Computed values

formula; symmetry; system; measured; functional; remark; electron affinity [eV]
ordered Hf₀.₅Zr₀.₅S₁.₅Te₀.₅; -; free-standing 2D crystal; -; DFT-LDA; doubtful; 5.25
rutile hafnia; -; (001) facet, 8.1 Å film; HfO2 (phase not stated): electron affinity = 2.7 eV; HSE06@PBE; -; 1.70
silicon; -; (001) facet, 5.5 Å film, hydrogen-capped; -; optB86b-vdW; -; 3.48
CdZn₂Se₃; #44; (010) facet, 12.5 Å film; -; PBE0@PBE; -; 3.87
2H-SiC; P63mc; (11-20) surface, 9.3 Å film, hydrogen-capped; -; r²SCAN+D3(BJ); -; 2.00
ordered Sc₀.₅In₀.₅N; #59; (010) facet, 9.1 Å film; -; DFT (PBE); -; 2.77
rhombohedral tungsten disulfide; -; free-standing 2D crystal, 5 layers; -; hybrid DFT (HSE06); doubtful; 3.69
ordered Ga₀.₂₅Al₀.₇₅N; #8; (010) facet, 7.8 Å film; -; DFT (PBE); -; 3.14
WMo₂S₆; -; neutral molybdenum antisite on the tungsten site (MoW) in a sheet, 36-atom cell; -; DFT (PBEsol); -; 4.16
MgHg₂STe₂; #156; (112̄0) facet, 4.5 Å film; -; DFT (r2SCAN); -; 3.68
ordered In₀.₄Ga₀.₂Al₀.₄P; #8; (010) facet, 8.0 Å film; -; DFT (PBEsol); -; 4.06
indium phosphide; -; (110) facet, 10.4 Å film; electron affinity = 4.38 eV (single crystal, (110) face, photoelectric threshold minus gap); DFT (PBE); -; 4.10
Y₂ScAlO₆; #187; (112̄0) facet, 5.3 Å film; -; DFT (r2SCAN); -; 1.59
Ge₂N₂O; #36; (010) facet, 11.7 Å film; -; WC; -; 5.00
Cd₂PI; #156; (112̄0) facet, 4.3 Å film; -; DFT (PBEsol); -; 3.42
MgAl2H8; -; sheet; -; hybrid DFT (HSE06); -; 2.74